Compound, Space group, Functional, Formation energy [eV/atom], experiment
PbBAsO5, P31, r²SCAN, -1.79, -
Al₃SbP₂, No. 119, r2SCAN+rVV10, -0.50, -
lambda-cobalt dioxide, -, r²SCAN, -0.97, -
K₇Na₈MoC₁₆, No. 6, r²SCAN, 0.23, -
Bi₃Sb₂Cl₁₅, No. 9, r2SCAN+rVV10, -1.16, -
Cs₂TlInBr₆, No. 14, r2SCAN+rVV10, -1.45, -
Ba3Ge2Si2Se, I4cm, r²SCAN, -1.02, -
Mn₃Fe₇B₁₀, No. 56, r²SCAN, -0.15, -
IrPtZn2, P4/mmm, r²SCAN, -0.42, -
MoB₂O₆, No. 4, r2SCAN+rVV10, -2.22, -
Be2GeSi7O18, P1, HSEsol, -2.83, -
Rb₄CaF₆, No. 167, r2SCAN+rVV10, -3.28, -
Ti₃Ag₂ZnGa₆, No. 123, r2SCAN+rVV10, -0.34, -
Y₂Hf₂NbN₆, No. 12, r²SCAN, -1.73, -
Ti₁₂Pt₂Au₄C₉, No. 12, r²SCAN, -0.85, -
GaCl₂F, No. 2, r2SCAN+rVV10, -1.85, -
K₂CuAlP₂, No. 115, r2SCAN+rVV10, -0.55, -
ordered HgIn₁.₅Al₀.₅SnP₄, No. 81, r2SCAN+rVV10, -0.22, -
ThMgSbN, No. 129, r²SCAN, -1.32, -
LaRuOsSi2, I-4m2, GGA-PBEsol, -0.80, -
LaCu₃, No. 63, r2SCAN+rVV10, -0.10, -
Mg2TiO4, P4122, HSE06, -3.02, Mg2TiO4 (Fd-3m): formation enthalpy = -2164 kJ/mol (298 K)
Ac₂AsSe, No. 123, r²SCAN, -2.01, -
WSeS, P-3m1, r2SCAN+rVV10, -0.75, -
Nb₁₅VMn₁₅Si, No. 160, r²SCAN, 0.01, -
BaThP₂, No. 166, r²SCAN, -1.59, -
Y₉Al, No. 65, r²SCAN, -0.06, -
Na₂Li₉MgV₁₁SiO₃₆, No. 1, r²SCAN, -2.56, -
K3BaTa2W2O12, Pn-3m, r²SCAN, -2.69, -
Mn40Fe15B, P1, r²SCAN, 0.10, -
AcNiGa, P4/nmm, r²SCAN, -0.48, -
Pd₃Pt₅Au₄, No. 47, r²SCAN, -0.04, -